Simulation summary

Calculations on CeAu6Si2 (space group P4/mmm) with SevenNet-l3i5 (machine-learned potential) yield a lowest zone-center optical phonon frequency (negative if imaginary) of 34.66 1/cm. With r2SCAN, we obtain for a 2D slab of LiC12 a work function of 3.29 eV. Calculations on SrMnPb (space group P4/nmm) with LDA (remark: not the ground state) yield a net magnetic moment μ of 1.24 μB/atom. Calculations on Zr4PtCu (space group I422) with PBEsol yield a heat of formation of -0.47 eV per atom.